First-principles data

amorphous oxide of Ga and Zn in the atomic ratio 1:1, Ga atom (bonded to 4 O; 3.82 Å from the defect) at an O vacancy holding one H (charge +1; as H on metal; the missing O was bonded to 2 Ga and 1 Zn; nearest metals Ga at 1.8 Å, Zn at 2.1 Å, Ga at 2.8 Å, Zn at 2.9 Å and Ga at 3.2 Å)
functional: LAK on r2SCAN geometries
remark: such values missed their lab check; a learned potential made the glass
quadrupole coupling C_Q of ⁷¹Ga: -13.1 MHz

low-density a-InGaZnO4 model with ρ = 5.53 g·cm⁻³, Ga atom (neighbours O at 1.82, 1.83 and 1.87 Å; H at 1.64 Å; nearest metal Ga at 3.11 Å; 1.64 Å from the defect) at an O vacancy holding two H (charge 0; as two H on metals; the missing O was bonded to 3 In and 1 Ga; nearest metals Ga at 1.9 Å, In at 2.3 Å, In at 2.4 Å, In at 2.8 Å and Zn at 3.3 Å)
functional: LAK on r2SCAN geometries
remark: such values missed their lab check; a learned potential made the glass; includes a lasting rearrangement of the glass
quadrupole coupling C_Q of ⁷¹Ga: -13.3 MHz
field-gradient asymmetry η: 0.16

amorphous In-Ga oxide (In:Ga = 1:1), Ga atom (bonded to 5 O at 1.91 to 2.03 Å), defect-free, quenched sample 8
functional: r2SCAN with semicore states
remark: such values missed their lab check; a learned potential made the glass
quadrupole coupling C_Q of ⁷¹Ga: 26.4 MHz

amorphous oxide of In and Ga in the atomic ratio 1:5, Ga atom (bonded to 4 O at 1.87 to 1.99 Å), undefected host, quenched structure no. 3
functional: r2SCAN with semicore states
remark: such values missed their lab check; a learned potential made the glass
quadrupole coupling C_Q of ⁷¹Ga: 33.6 MHz

amorphous In-Ga-Zn oxide (In:Ga:Zn = 1:4:1), Ga atom (bonded to 4 O; 2.63 Å from the defect) at an O vacancy (charge 0; the missing O was bonded to 2 Ga and 1 Zn; nearest metals Ga at 1.6 Å, Zn at 1.7 Å, Ga at 2.2 Å, Ga at 2.6 Å and In at 3.3 Å)
functional: r²SCAN
remark: such values missed their lab check; a learned potential made the glass
quadrupole coupling C_Q of ⁷¹Ga: -17.6 MHz
field-gradient asymmetry η: 0.87

amorphous oxide of Ga and Zn in the atomic ratio 5:1, Ga atom (with a share of the trapped electrons; neighbours O at 1.81, 1.98 and 2.02 Å; nearest metal Ga at 2.32 Å; 2.51 Å from the defect) at an O vacancy holding one H (charge -1; as H on metal; the missing O was bonded to 3 Ga; nearest metals Ga at 1.8 Å, Ga at 1.8 Å, Ga at 2.5 Å, Ga at 3.4 Å and Ga at 3.7 Å)
functional: r²SCAN
remark: such values missed their lab check; a learned potential made the glass; metals trap two of the electrons
quadrupole coupling C_Q of ⁷¹Ga: -36.1 MHz
field-gradient asymmetry η: 0.35

amorphous oxide of Ga and Zn in the atomic ratio 2:1, Ga atom (bonded to 5 O; to 4 O without the defect; 3.75 Å from the defect) at an O vacancy (charge +2; the missing O was bonded to 2 Ga and 1 Zn; nearest metals Ga at 1.9 Å, Ga at 2.2 Å, Zn at 2.5 Å, Ga at 3.4 Å and Ga at 3.5 Å)
functional: HSE06 on r2SCAN geometries
remark: such values missed their lab check; a learned potential made the glass
quadrupole coupling C_Q of ⁷¹Ga: -9.2 MHz

a-Ga2O3, Ga atom (bonded to 4 O; 2.94 Å from the defect) at interstitial H (charge -1; as a hydroxyl; nearest metals Ga at 2.4 Å, Ga at 2.5 Å, Ga at 2.7 Å, Ga at 2.7 Å and Ga at 2.8 Å)
functional: r²SCAN
remark: such values missed their lab check; a learned potential made the glass; metals trap two of the electrons; the sign means little, as η is near 1
quadrupole coupling C_Q of ⁷¹Ga: 20.2 MHz
field-gradient asymmetry η: 0.96

amorphous 1:2:1 indium-gallium-zinc oxide, Ga atom (bonded to 4 O; 3.60 Å from the defect) at an O vacancy holding one H (charge +1; as H on metal; the missing O was bonded to 1 In and 2 Ga; nearest metals Ga at 1.6 Å, Ga at 2.8 Å, In at 2.8 Å, In at 2.9 Å and Zn at 3.2 Å)
functional: HSE06 on r2SCAN geometries
remark: such values missed their lab check; a learned potential made the glass
quadrupole coupling C_Q of ⁷¹Ga: 33.0 MHz

amorphous oxide of In and Ga in the atomic ratio 2:1, Ga atom (bonded to 5 O at 1.85 to 2.18 Å), undefected host, quenched structure no. 5
functional: LAK on r2SCAN geometries
remark: such values missed their lab check; a learned potential made the glass
quadrupole coupling C_Q of ⁷¹Ga: 19.8 MHz

amorphous oxide of Ga and Zn in the atomic ratio 1:2, Ga atom (bonded to 4 O; to 5 O without the defect; 3.92 Å from the defect) at an O vacancy (charge +2; the missing O was bonded to 1 Ga and 2 Zn; nearest metals Zn at 1.9 Å, Ga at 2.2 Å, Zn at 2.6 Å, Ga at 3.2 Å and Ga at 3.9 Å)
functional: HSE06 on r2SCAN geometries
remark: such values missed their lab check; a learned potential made the glass; includes a lasting rearrangement of the glass
quadrupole coupling C_Q of ⁷¹Ga: 23.6 MHz

amorphous 1:3:2 indium-gallium-zinc oxide, Ga atom (bonded to 5 O; 3.53 Å from the defect) at an O vacancy holding two H (charge +2; as one H on metal and a hydroxyl; the missing O was bonded to 1 Ga and 3 Zn; nearest metals Zn at 1.8 Å, Zn at 1.9 Å, Ga at 2.2 Å, Zn at 2.9 Å and Ga at 3.3 Å)
functional: HSE06 on r2SCAN geometries
remark: such values missed their lab check; a learned potential made the glass
quadrupole coupling C_Q of ⁷¹Ga: 16.4 MHz

amorphous In-Ga-Zn oxide (In:Ga:Zn = 3:2:1), Ga atom (bonded to 4 O; 3.45 Å from the defect) at an O vacancy holding one H (charge -1; as H on metal; the missing O was bonded to 1 In and 2 Ga; nearest metals Ga at 1.8 Å, In at 2.4 Å, Ga at 2.8 Å, In at 3.4 Å and Ga at 3.5 Å)
functional: LAK on r2SCAN geometries
remark: such values missed their lab check; a learned potential made the glass; it may ionize in a larger cell; metals trap two of the electrons, and in HSE06 such forms are almost never as stable as charge +1
quadrupole coupling C_Q of ⁷¹Ga: -9.6 MHz

amorphous oxide of In and Ga in the atomic ratio 1:2, Ga atom (bonded to 4 O; 3.44 Å from the defect) at an O vacancy holding one H (charge -1; as H on metal; the missing O was bonded to 2 In and 1 Ga; nearest metals In at 1.6 Å, Ga at 1.8 Å, In at 2.5 Å, Ga at 3.1 Å and Ga at 3.3 Å)
functional: HSE06 on r2SCAN geometries
remark: such values missed their lab check; a learned potential made the glass; metals trap two of the electrons, and in HSE06 such forms are almost never as stable as charge +1
quadrupole coupling C_Q of ⁷¹Ga: 17.7 MHz